formula  system  method  remark  C_Q(¹⁷O) [MHz]
low-density a-InGaZnO4 (ρ = 4.75 g/cm³)  O atom (bonded to 2 In and 1 Ga; 2.92 Å from the defect) at an O vacancy holding one H (charge -1; as H on metal; the missing O was bonded to 2 In and 1 Ga; nearest metals Ga at 1.9 Å, In at 2.0 Å, In at 2.2 Å, Zn at 3.3 Å and Zn at 3.4 Å)  HSE06 on r2SCAN geometries  such values missed their lab check; a learned potential made the glass; the structure isn't a minimum in HSE06; metals trap two of the electrons, and in HSE06 such forms are almost never as stable as charge +1  5.10